Simulation summary

Calculations on GeO2 [P3121] (at 6 GPa) with PET-OMAD-S (machine-learned potential) yield an enthalpy relative to the P6222 structure of -199.0 meV/atom.

With r2SCAN+D3(BJ)-ATM, we obtain for CO2 [P42/mnm] (at 9 GPa) an enthalpy relative to the P6222 structure of 840.5 meV/atom.

Calculations on rutile SnO2 (at 6 GPa) with LAK (remark: doubtful: it includes the strain energy of another functional's geometry) yield an enthalpy relative to the P6222 structure of -857.1 meV/atom.